First-principles data

Crystal, Symmetry, System, Method, Remark, "Equilibrium activation energy for diffusion by the Hf vacancy mechanism, relative to its most stable site (Hf-rich limit) [eV]", "Activation energy for Hf-vacancy-mediated diffusion at equilibrium under N-rich conditions, referenced to the most stable site [eV]"
hafnium mononitride, Fm-3m, "Ta in solid solution, Δμ_i ≤ 0 and vacancy E_f ≥ 0 as the only bounds on the rich limits, no limits from other compounds", PBEsol on r²SCAN geometries, the same calculation in r2SCAN missed its lab check, 6.65, 4.75